HSE06+D3(BJ) predicts that an O vacancy near the a-HfO2/monolayer-WSe2 interface (5.2 Å from interface 1 in a-HfO2, coordinated by 4 Hf) (remark: one site in one model; a metastable level; this method missed its lab check) has a transition level above valence band of monolayer WSe2 (+1/0) of 1.16 eV, a transition level below conduction band of monolayer WSe2 (+1/0) of 0.59 eV, a transition level above valence band of amorphous HfO2 (+1/0) of 3.50 eV and a transition level below conduction band of amorphous HfO2 (+1/0) of 2.05 eV.